{"formula": "amorphous In-Ga oxide (In:Ga = 3:1)", "case": "O atom (bonded to 3 In and 1 Ga; 2.85 Å from the defect) at an O vacancy holding one H (charge -1; as H on metal; the missing O was bonded to 3 In and 1 Ga; nearest metals Ga at 1.7 Å, In at 1.9 Å, In at 2.4 Å, In at 2.5 Å and In at 3.6 Å)", "xc": "HSE06 on r2SCAN geometries", "remark": "such values missed their lab check; a learned potential made the glass; it may ionize in a larger cell; metals trap two of the electrons, and in HSE06 such forms are almost never as stable as charge +1; the sign means little, as η is near 1", "oxygen-17 quadrupolar coupling C_Q [MHz]": -2.62}
{"formula": "amorphous In-Ga oxide (In:Ga = 1:2)", "case": "Ga atom (bonded to 4 O at 1.82 to 1.89 Å), defect-free, quenched sample 4", "xc": "r2SCAN with semicore states", "remark": "such values missed their lab check; a learned potential made the glass", "⁷¹Ga quadrupole coupling constant (C_Q) [MHz]": -14.5}
{"formula": "Nb segregated at the Σ5 (210)[001] symmetric tilt grain boundary in fcc Rh", "case": "0.81 nm² per solute atom", "xc": "DFT (PBEsol)", "remark": "only its sign in r2SCAN was checked against measurements", "effect of solute on work of separation, per solute atom, Rice-Wang (positive = cohesion-enhancing, negative = embrittling), ground-state solute site on either fracture surface [eV]": -0.12}
{"formula": "bixbyite In2O3", "sg": "Ia-3", "case": "vacancy of In next to a vacancy of O, on the In site with 6 O neighbours at a mean 2.19 Å, net spin 2 μB at charge +3 and 1 μB at charge +2", "xc": "HSE06 hybrid DFT", "remark": "the same atoms are lower as another defect; such energies were too low in their lab check", "photon energy of vertical emission on electron capture at charge +3, if radiative [eV]": 1.19}
{"formula": "(V_O + H) near the interface of GaN(1-100) with overlying SiO2", "case": "within non-crystalline SiO2, 0.7 Å from interface no. 1", "xc": "r2SCAN meta-GGA", "remark": "one site in one model; not checked against measurements", "energy change upon passivation, with atoms supplied by or released as H2 molecules and the Fermi energy at the center of the GaN bandgap (negative when exothermic) [eV]": -0.71}
{"formula": "amorphous Y2O3", "case": "one He atom, at one cell's lowest site, centred 2.25 Å from the nearest atom of the undisturbed glass, closest contact He to Y 2.32 Å", "xc": "rev-vdW-DF2 on r2SCAN+rVV10 geometries", "remark": "not checked against measurements; a learned potential made the glass", "binding energy of the dissolved species in the host (free gas as zero, negative if bound) [eV]": 0.45}
{"formula": "WSi2", "sg": "No. 139", "case": "W-Si divacancy", "xc": "DFT (PBEsol)", "remark": "the same calculation in r2SCAN missed its lab check on diffusion in compounds; may not be converged with the cell's size", "effective formation energy at 300 °C and exact stoichiometry [eV]": 3.64}
{"formula": "sapphire (Al2O3)", "case": "Pb substitutional on Al, lowest-energy configuration for each charge state", "xc": "HSE06 hybrid DFT", "remark": "not checked against measurements", "lowest diagonal component of the elastic dipole tensor in its principal axes, for charge state -1 and a Fermi level at the valence band edge (positive if it swells the crystal) [eV]": 16.7, "intermediate principal value of the elastic dipole tensor (positive = expansive) for charge state -1, Fermi level at the VBM [eV]": 38.9, "largest principal value of the elastic dipole tensor in charge state -1 with the Fermi level at the VBM (positive for lattice expansion) [eV]": 38.9}
{"formula": "amorphous oxide of Ga and Zn in the atomic ratio 1:5", "case": "O atom (bonded to 4 Zn; 3.99 Å from the defect) at an O vacancy (charge +2; the missing O was bonded to 4 Zn; nearest metals Zn at 2.3 Å, Zn at 2.4 Å, Zn at 2.6 Å, Zn at 3.3 Å and Zn at 3.4 Å)", "xc": "LAK on r2SCAN geometries", "remark": "such values missed their lab check; a learned potential made the glass", "oxygen-17 quadrupolar coupling C_Q [MHz]": 0.86}
{"formula": "low-density a-InGaZnO4 (ρ = 5.24 g/cm³)", "case": "Zn atom (bonded to 3 O; to 4 O without the defect; 2.84 Å from the defect) at an O vacancy with one H 2.5 Å away (charge -1; as H on metal; the missing O was bonded to 1 In and 2 Zn; the metals nearest to the vacant site are Zn at 1.2 Å, In at 1.9 Å, Zn at 2.8 Å, Ga at 3.1 Å and Ga at 3.4 Å)", "xc": "r2SCAN meta-GGA", "remark": "such values missed their lab check; a learned potential made the glass; metals trap two of the electrons, and in HSE06 such forms are almost never as stable as charge +1", "nuclear quadrupole coupling constant C_Q of ⁶⁷Zn [MHz]": 50.9, "quadrupolar asymmetry parameter η_Q": 0.11}
{"formula": "monoclinic Ga2O3", "case": "Hf–Mg complex (Hf(Ga)–Mg(Ga)), lowest-energy configuration for each charge state", "xc": "DD-r2SCAN", "remark": "not checked against measurements", "minimum principal component of the elastic dipole tensor for q = 0 (positive = expansive) [eV]": 12.1, "intermediate eigenvalue of the elastic dipole tensor in charge state 0 (positive for lattice expansion) [eV]": 13.6, "largest eigenvalue of the defect force-dipole tensor at charge 0 (positive when the defect expands the lattice) [eV]": 14.0}
{"formula": "Al3Ni", "sg": "Pnma", "case": "off-center C on Al's site, the 8d Al site", "xc": "r2SCAN meta-GGA", "remark": "not checked against measurements", "defect formation energy relative to the lowest-energy C site at the Al-rich limit where a native defect becomes spontaneous [eV]": 1.97, "defect formation energy relative to the lowest-energy C site at the Ni-rich limit where a native defect becomes spontaneous [eV]": 0.81, "formation energy relative to the most stable C site, at the midpoint of the chemical potential range [eV]": 1.13}
{"formula": "an As vacancy near the interface of Al2O3 on Ga-terminated GaAs(001)", "case": "1.7 Å into the GaAs from interface 1, the upper cation-terminated (001) face of GaAs against Al2O3", "xc": "HISS", "remark": "one site in one model; the defect moves or rebonds away from this site; includes a wider rearrangement of the stack; the same calculation in HSE06 missed its lab check", "ε(-1/-3) − E_VBM, GaAs [eV]": 1.55}
{"formula": "antiparallel MgCl2/HfS2 heterobilayer with AbC AcB stacking (MgCl2 on top)", "case": "site order bottom to top, uppercase = anion, coherently strained layers", "xc": "rev-vdW-DF2 with spin-orbit coupling", "remark": "not checked against measurements", "calculated E_g [eV]": 1.1}
{"formula": "rearranged form of bare β-Si3N4(0001)", "case": "one impact of a neutral 25 eV H atom, incident along the normal, aimed at a point 0.1 Å from the highest Si atom, on a line that passes 0.10 Å from Si 0.6 Å below the top and 1.66 Å from N at the top, slab at 0 K, depths below the host's highest atom, negative above it", "xc": "r2SCAN molecular dynamics", "remark": "the pseudopotentials make the closest collision's repulsion too low; one trajectory, not a mean", "depth of the impinging particle after 5.7 fs of simulation time [Å]": -0.76, "depth of the impinging particle after 6.6 fs of simulation time [Å]": -1.33, "depth of the impinging particle after 7.6 fs of simulation time [Å]": -1.91, "depth of the impinging particle after 8.6 fs of simulation time [Å]": -2.49}
{"formula": "(111) face of bare silver", "case": "ordered monolayer of the phosphonic acid C11H25O4P (R-PO(OH)2 → RPO3H* + ½ H2, R = 11-hydroxyundecyl), coverage 4.63 molecules nm⁻², 1 per surface cell", "xc": "BEEF-vdW on rev-vdW-DF2 geometries", "remark": "not checked against measurements", "reaction energy per molecule relative to the uncoated surface and gas-phase molecules (negative = favorable) [eV]": -1.32, "work function Φ of the uncoated substrate [eV]": 4.65}